With HSE06 (relaxed in HSE06), we obtain for interstitial hydrogen in amorphous gallium zinc oxide (Ga:Zn = 1:5) (150-atom supercell, sample 2) (remark: a learned potential made the glass; the activation energy is too high, to judge by measurements) a migration energy for long-range transport measured from the global-minimum site, charge state +1 of 1.35 eV.
Calculations on the electron-impact fragmentation of Mo(C4H6)(CO)2 gas into the anion Mo(C4H6)(CO)⁻ and the cation CO⁺ (ligand: butadiene) with PBE0-D3(BJ)//ωB97X-D3(BJ) (remark: not checked against measurements; a ground state's spin is unsure) yield a thermochemical threshold at 0 K of 15.21 eV.
With r²SCAN on r²SCAN+rVV10 geometries, we obtain for a surface Si atom (bonded to 3 O, and to C of the adsorbate; 1.0 Å below the adsorbate-free surface's top heavy atom) beside reacted CF2 (turned into CHF2O (with OH from the slab, on Si)) on α-quartz SiO2(0001) with a geminal silanol surface concentration of 9.7 × 10¹⁴ cm⁻² (adsorption density 0.70 nm⁻²) (remark: other products may be lower) an initial-state Bader charge of Si (no core hole) of 3.12 e and a net Bader charge of the core-ionized silicon atom, core-hole charge included of 3.02 e.
Calculations on Mo (space group #229) (stretched along [111] with all other stress components relaxed to a constant 4 GPa hydrostatic pressure, stress and strain in excess of their hydrostatic values) with r2SCAN yield a transverse strain along [1-10] at 15% tensile strain of -4.3 %, a transverse strain along [1-10] at 17.5% tensile strain of -4.9 %, a transverse strain along [1-10] at 20% tensile strain of -5.5 %, a transverse strain along [1-10] at 22.5% tensile strain of -6.0 %, a transverse strain along [1-10] at 25% tensile strain of -6.7 % and a transverse strain along [1-10] at 27.5% tensile strain of -7.4 %.